RbBeI3 (C2/m); r2SCAN+rVV10; electron density-of-states effective mass: 0.79 m_e; conduction band effective density of states Nc at 300 K: 1.8e+19 cm⁻³; E_CB2 − E_CB1: 0.06 eV; hole effective mass mp*: 1.6 m_e; mdh*: 3.3 m_e; effective density of states in the valence band at 300 K: 1.5e+20 cm⁻³
Cs3K2AgBi2 (R-3m); r2SCAN+rVV10; electron density-of-states effective mass: 0.17 m_e; conduction band effective density of states Nc at 300 K: 1.8e+18 cm⁻³; E_CB2 − E_CB1: 1.00 eV; hole effective mass mp*: 1.5 m_e; mdh*: 4.3 m_e; effective density of states in the valence band at 300 K: 2.3e+20 cm⁻³
Na2Ba4Mo2O11 (Amm2); r2SCAN; electron density-of-states effective mass: 2.7 m_e; conduction band effective density of states Nc at 300 K: 1.1e+20 cm⁻³; E_CB2 − E_CB1: 0.01 eV; hole effective mass mp*: 5.2 m_e; mdh*: 6.4 m_e; effective density of states in the valence band at 300 K: 4.1e+20 cm⁻³
Mg2VNi3Bi3 (Cc); r2SCAN; electron density-of-states effective mass: 5.4 m_e; conduction band effective density of states Nc at 300 K: 3.2e+20 cm⁻³; ΔE to next CB (same spin): 0.01 eV; hole effective mass mp*: 1.0 m_e; mdh*: 1.7 m_e; effective density of states in the valence band at 300 K: 5.3e+19 cm⁻³
C18H12CuN2O2 (P21/c); r2SCAN+rVV10; electron density-of-states effective mass: 10 m_e; conduction band effective density of states Nc at 300 K: 8.4e+20 cm⁻³; ΔE to next CB (same spin): 0.00 eV; energy distance to the bottom of the conduction band of opposite spin: 0.01 eV; hole effective mass mp*: 4.6 m_e; mdh*: 6.8 m_e
Ba2CdTe2F2 (P-4m2); r2SCAN+rVV10; electron density-of-states effective mass: 0.33 m_e; conduction band effective density of states Nc at 300 K: 4.8e+18 cm⁻³; E_CB2 − E_CB1: 0.57 eV; hole effective mass mp*: 0.98 m_e; mdh*: 3.7 m_e; effective density of states in the valence band at 300 K: 1.8e+20 cm⁻³
(N2H6)(HPO3F)2 (C2/c); r2SCAN+rVV10; electron density-of-states effective mass: 0.73 m_e; conduction band effective density of states Nc at 300 K: 1.6e+19 cm⁻³; E_CB2 − E_CB1: 1.65 eV; hole effective mass mp*: 3.9 m_e; mdh*: 7.0 m_e; effective density of states in the valence band at 300 K: 4.6e+20 cm⁻³
Ca3BN3 (P4/mmm); r2SCAN; electron density-of-states effective mass: 0.42 m_e; conduction band effective density of states Nc at 300 K: 6.7e+18 cm⁻³; E_CB2 − E_CB1: 0.80 eV; hole effective mass mp*: 0.83 m_e; mdh*: 2.9 m_e; effective density of states in the valence band at 300 K: 1.2e+20 cm⁻³
Rb2KPuF6 (P21/c); r2SCAN; electron density-of-states effective mass: 32 m_e; conduction band effective density of states Nc at 300 K: 4.5e+21 cm⁻³; ΔE to next CB (same spin): 0.00 eV; energy distance to the bottom of the conduction band of opposite spin: 0.57 eV; mdh*: 28 m_e; effective density of states in the valence band at 300 K: 3.7e+21 cm⁻³
C9H10ClNO (P-1); r2SCAN+rVV10; electron density-of-states effective mass: 6.5 m_e; conduction band effective density of states Nc at 300 K: 4.2e+20 cm⁻³; E_CB2 − E_CB1: 0.31 eV; hole effective mass mp*: 5.5 m_e; mdh*: 6.7 m_e; effective density of states in the valence band at 300 K: 4.3e+20 cm⁻³
BaMgBiI (R-3m); r2SCAN+rVV10; electron density-of-states effective mass: 1.2 m_e; conduction band effective density of states Nc at 300 K: 3.4e+19 cm⁻³; E_CB2 − E_CB1: 0.25 eV; hole effective mass mp*: 1.1 m_e; mdh*: 2.3 m_e; effective density of states in the valence band at 300 K: 8.6e+19 cm⁻³
TlPt2Se3 (P-3m1); r2SCAN; electron density-of-states effective mass: 0.73 m_e; conduction band effective density of states Nc at 300 K: 1.6e+19 cm⁻³; E_CB2 − E_CB1: 0.36 eV; hole effective mass mp*: 0.34 m_e; mdh*: 0.78 m_e; effective density of states in the valence band at 300 K: 1.7e+19 cm⁻³
ZnNi4O8 (R-3m); r2SCAN+U; electron density-of-states effective mass: 2.1 m_e; conduction band effective density of states Nc at 300 K: 7.8e+19 cm⁻³; ΔE to next CB (same spin): 0.00 eV; hole effective mass mp*: 1.1 m_e; mdh*: 2.3 m_e; effective density of states in the valence band at 300 K: 8.9e+19 cm⁻³
PmCu3S3 (R-3); r2SCAN; electron density-of-states effective mass: 1.8 m_e; conduction band effective density of states Nc at 300 K: 6e+19 cm⁻³; E_CB2 − E_CB1: 0.30 eV; hole effective mass mp*: 0.64 m_e; mdh*: 1.2 m_e; effective density of states in the valence band at 300 K: 3.2e+19 cm⁻³
C9H6Cd2Cl3N7 (P21); r2SCAN+rVV10; electron density-of-states effective mass: 3.9 m_e; conduction band effective density of states Nc at 300 K: 1.9e+20 cm⁻³; E_CB2 − E_CB1: 0.24 eV; hole effective mass mp*: 13 m_e; mdh*: 9.0 m_e; effective density of states in the valence band at 300 K: 6.8e+20 cm⁻³
Cs2BeTiS4 (Fddd); r2SCAN+rVV10; electron density-of-states effective mass: 2.0 m_e; conduction band effective density of states Nc at 300 K: 6.9e+19 cm⁻³; E_CB2 − E_CB1: 0.00 eV; hole effective mass mp*: 1.5 m_e; mdh*: 2.5 m_e; effective density of states in the valence band at 300 K: 1e+20 cm⁻³
LiTlSrO3 (P21/m); r2SCAN; electron density-of-states effective mass: 0.37 m_e; conduction band effective density of states Nc at 300 K: 5.5e+18 cm⁻³; E_CB2 − E_CB1: 1.84 eV; hole effective mass mp*: 2.9 m_e; mdh*: 4.2 m_e; effective density of states in the valence band at 300 K: 2.1e+20 cm⁻³
FrNaTe (P4/nmm); r2SCAN+rVV10; electron density-of-states effective mass: 0.21 m_e; conduction band effective density of states Nc at 300 K: 2.5e+18 cm⁻³; E_CB2 − E_CB1: 0.49 eV; hole effective mass mp*: 1.5 m_e; mdh*: 2.3 m_e; effective density of states in the valence band at 300 K: 8.9e+19 cm⁻³
Ba2SrGa2As4 (C2/m); r2SCAN+rVV10; electron density-of-states effective mass: 0.72 m_e; conduction band effective density of states Nc at 300 K: 1.5e+19 cm⁻³; E_CB2 − E_CB1: 0.77 eV; hole effective mass mp*: 0.57 m_e; mdh*: 1.0 m_e; effective density of states in the valence band at 300 K: 2.6e+19 cm⁻³
Ba3O2Cl2 (C2/m); r2SCAN+rVV10; electron density-of-states effective mass: 0.48 m_e; conduction band effective density of states Nc at 300 K: 8.3e+18 cm⁻³; E_CB2 − E_CB1: 0.22 eV; hole effective mass mp*: 4.6 m_e; mdh*: 12 m_e; effective density of states in the valence band at 300 K: 1e+21 cm⁻³
Tl3CoCl5 (I4/mcm); r2SCAN+U+rVV10; electron density-of-states effective mass: 3.3 m_e; conduction band effective density of states Nc at 300 K: 1.5e+20 cm⁻³; ΔE to next CB (same spin): 0.07 eV; hole effective mass mp*: 1.6 m_e; mdh*: 5.0 m_e; effective density of states in the valence band at 300 K: 2.8e+20 cm⁻³
SrIn2P2 (P21/m); r2SCAN+rVV10; electron density-of-states effective mass: 0.50 m_e; conduction band effective density of states Nc at 300 K: 8.8e+18 cm⁻³; E_CB2 − E_CB1: 0.26 eV; hole effective mass mp*: 0.69 m_e; mdh*: 0.97 m_e; effective density of states in the valence band at 300 K: 2.4e+19 cm⁻³
Tl2SnBr6 (I4/m); r2SCAN+rVV10; electron density-of-states effective mass: 0.48 m_e; conduction band effective density of states Nc at 300 K: 8.4e+18 cm⁻³; E_CB2 − E_CB1: 3.71 eV; hole effective mass mp*: 1.3 m_e; mdh*: 2.0 m_e; effective density of states in the valence band at 300 K: 7e+19 cm⁻³
Ba3SeO6 (R-3); r2SCAN; electron density-of-states effective mass: 1.3 m_e; conduction band effective density of states Nc at 300 K: 3.7e+19 cm⁻³; E_CB2 − E_CB1: 2.19 eV; hole effective mass mp*: 6.5 m_e; mdh*: 20 m_e; effective density of states in the valence band at 300 K: 2.2e+21 cm⁻³
C4H16Cl4N2O2Pd (P21/c); r2SCAN+rVV10; electron density-of-states effective mass: 23 m_e; conduction band effective density of states Nc at 300 K: 2.8e+21 cm⁻³; E_CB2 − E_CB1: 0.00 eV; hole effective mass mp*: 6.9 m_e; mdh*: 7.3 m_e; effective density of states in the valence band at 300 K: 4.9e+20 cm⁻³
Li2BeBr4 (I-42m); r2SCAN+rVV10; electron density-of-states effective mass: 0.39 m_e; conduction band effective density of states Nc at 300 K: 6e+18 cm⁻³; E_CB2 − E_CB1: 0.53 eV; hole effective mass mp*: 1.6 m_e; mdh*: 1.5 m_e; effective density of states in the valence band at 300 K: 4.5e+19 cm⁻³
PbTe5O11 (C2/c); r2SCAN; electron density-of-states effective mass: 5.6 m_e; conduction band effective density of states Nc at 300 K: 3.4e+20 cm⁻³; E_CB2 − E_CB1: 0.00 eV; hole effective mass mp*: 3.5 m_e; mdh*: 4.4 m_e; effective density of states in the valence band at 300 K: 2.3e+20 cm⁻³
Bi2Se2S (R3m); r2SCAN+rVV10; electron density-of-states effective mass: 0.32 m_e; conduction band effective density of states Nc at 300 K: 4.6e+18 cm⁻³; E_CB2 − E_CB1: 0.98 eV; hole effective mass mp*: 0.68 m_e; mdh*: 0.75 m_e; effective density of states in the valence band at 300 K: 1.6e+19 cm⁻³
CsGdZnTe2Se (Cmcm); r2SCAN+rVV10; electron density-of-states effective mass: 0.77 m_e; conduction band effective density of states Nc at 300 K: 1.7e+19 cm⁻³; ΔE to next CB (same spin): 0.04 eV; hole effective mass mp*: 0.55 m_e; mdh*: 1.5 m_e; effective density of states in the valence band at 300 K: 4.8e+19 cm⁻³
C14H28Al4B2Br14N4 (P-1); r2SCAN+rVV10; electron density-of-states effective mass: 10 m_e; conduction band effective density of states Nc at 300 K: 8e+20 cm⁻³; E_CB2 − E_CB1: 1.47 eV; hole effective mass mp*: 17 m_e; mdh*: 7.3 m_e; effective density of states in the valence band at 300 K: 4.9e+20 cm⁻³
TbAgTe2 (P-421m); r2SCAN+rVV10; electron density-of-states effective mass: 0.69 m_e; conduction band effective density of states Nc at 300 K: 1.4e+19 cm⁻³; E_CB2 − E_CB1: 0.07 eV; hole effective mass mp*: 0.45 m_e; mdh*: 0.44 m_e; effective density of states in the valence band at 300 K: 7.3e+18 cm⁻³
Sr2LuCrO6 (C2/m); r2SCAN+U; electron density-of-states effective mass: 3.0 m_e; conduction band effective density of states Nc at 300 K: 1.3e+20 cm⁻³; ΔE to next CB (same spin): 0.00 eV; energy distance to the bottom of the conduction band of opposite spin: 0.96 eV; hole effective mass mp*: 4.1 m_e; mdh*: 4.6 m_e